Simulation summary

According to BEEF-vdW on rescaled rev-vdW-DF2 geometries, zirconium incorporated at one Al lattice site 5.4 Å beneath the Al3Ti(110) surface (Al-terminated) (remark: the same calculation in rev-vdW-DF2 missed its lab check on pure metals) has a substitutional formation energy E_form (Zr supplied by solid zirconium, Al removed to solid aluminum) of 1.25 eV. At the BEEF-vdW on rescaled rev-vdW-DF2 geometries level, Ag substituting for one Si atom in the outermost layer of the Mo/Si-terminated tetragonal MoSi2(110) surface (remark: the same calculation in rev-vdW-DF2 missed its lab check on pure metals) shows a substitutional formation energy E_form (Ag supplied by solid silver, Si removed to solid silicon) of 0.63 eV. According to RPBE on rescaled rev-vdW-DF2 geometries, Zr_Ru in Ru(10-11) (site depth 2.3 Å) (remark: the same calculation in rev-vdW-DF2 missed its lab check on pure metals) has a substitutional formation energy E_form (Zr supplied by solid zirconium, Ru removed to solid ruthenium) of -0.62 eV and an E_segr from a like site at 4.4 Å depth to this site (negative if exothermic) of -0.22 eV. According to rev-vdW-DF2, iridium incorporated at one Si lattice site 1.9 Å beneath the TaSi2(10-12) surface (Si-terminated) (remark: this method missed its lab check on pure metals) has a substitutional formation energy E_form (Ir supplied by solid iridium, Si removed to solid silicon) of 0.70 eV and an E_segr from a like site at 4.2 Å depth to this site (negative if exothermic) of -0.55 eV. According to RPBE on rescaled rev-vdW-DF2 geometries, Sn in place of one Si atom 5.3 Å below the Si-terminated ZrSi2(021) surface (axes c < a < b) (remark: the same calculation in rev-vdW-DF2 missed its lab check on pure metals; not fully relaxed) has an E_f(Sn_Si) with μ_Sn from solid α-Sn and μ_Si from solid Si of 0.75 eV. At the rev-vdW-DF2 level, sulfur replacing one host atom in the outermost plane of the titanium (0001) surface (remark: this method missed its lab check on pure metals; magnetic, but relaxed without spin) shows an incorporation energy of S in place of Ti (vs. gaseous H2S less H2 for S, crystalline Ti for the removed atom) of -2.97 eV and an E_segr from a like site at 4.5 Å depth to this site (negative if exothermic) of -1.39 eV. At the rev-vdW-DF2 level, H in place of one Si atom 2.6 Å below the Si/Ti-terminated Ti5Si3(0001) surface (H sits at the side of the vacancy, whose formation is included) (remark: this method missed its lab check on pure metals) shows a H-for-Si substitution energy vs. ½ H2(g) and bulk Si of 2.55 eV and an E_segr from a like site at 5.1 Å depth to this site (negative if exothermic) of -0.41 eV. According to r2SCAN, substitutional Sb on the Cu site in amorphous Cu50Zr50 (site average) (remark: not checked against measurements; a learned potential made the glass) has a substitutional energy with respect to bulk antimony and bulk copper of -0.86 eV. At the rev-vdW-DF2 level, Sb in place of one Al atom 2.1 Å below the Al/Ru-terminated RuAl(110) surface (remark: this method missed its lab check on pure metals) shows an E_form(Sb_Al) with respect to SbH3(g) − 3/2 H2(g) and solid Al of -0.34 eV and an E_segr from a like site at 4.2 Å depth to this site (negative if exothermic) of 0.02 eV. At the rev-vdW-DF2 level, Sb_Mo in Mo(100) (site depth 3.0 Å) (remark: this method missed its lab check on pure metals) shows an E_form(Sb_Mo) with respect to SbH3(g) − 3/2 H2(g) and solid Mo of -0.77 eV and an E_segr from a like site at 4.6 Å depth to this site (negative if exothermic) of -0.48 eV. According to r2SCAN, Y on Mo's site in amorphous Mo2C (mean over sites) (remark: not checked against measurements; a learned potential made the glass) has a substitutional energy with respect to bulk yttrium and bulk molybdenum of 0.83 eV. According to PBEsol on r2SCAN geometries, Ta on Ti's site in amorphous Ti35Al15N50 (mean over sites) (remark: not checked against measurements; a learned potential made the glass) has a substitutional energy with respect to bulk tantalum and bulk titanium of 1.12 eV. At the PBEsol on r2SCAN geometries level, substitutional La on the Ta site in amorphous Ru37Ta37N26 (site average) (remark: not checked against measurements; a learned potential made the glass; only 2 sites gave a value) shows a substitutional energy with respect to bulk lanthanum and bulk tantalum of 0.94 eV. At the RPBE on r2SCAN geometries level, K on Nb's site in amorphous Ni60Nb40 (mean over sites) (remark: not checked against measurements; a learned potential made the glass; only 2 sites gave a value) shows a substitutional energy with respect to bulk potassium and bulk niobium of 4.45 eV. According to RPBE on rescaled rev-vdW-DF2 geometries, niobium incorporated at one Si lattice site 5.1 Å beneath the PtSi(011) surface (Si-terminated) (lattice parameters b < a < c) (remark: the same calculation in rev-vdW-DF2 missed its lab check on pure metals) has a substitutional formation energy E_form (Nb supplied by solid niobium, Si removed to solid silicon) of 1.79 eV. At the BEEF-vdW on rescaled rev-vdW-DF2 geometries level, substitutional Br on a top-layer Si site of the Si/Ti-terminated C54 TiSi2(131) surface (shortest axis a, longest axis c, bromine relaxes out of the lattice site) (remark: the same calculation in rev-vdW-DF2 missed its lab check on pure metals) shows a substitution energy of Br for Si (Br referenced to gas-phase HBr minus ½ H2, Si to solid Si) of -1.68 eV and an E_segr from a like site at 4.6 Å depth to this site (negative if exothermic) of -3.83 eV.